When the reaction GeCl4(g) → GeCl3* + Cl* (dissociative adsorption) at two neighbouring rebonded atoms at a step's foot (bare Si and bare Si) on H-covered Si(001)-(2×1) with rebonded SB step edges, apart from the reacting sites (4.73 nm² cell) is calculated with r²SCAN+rVV10, the length of the new Ge-Si bond in the product is 2.40 Å and the length of the new Cl-Si bond in the product is 2.08 Å.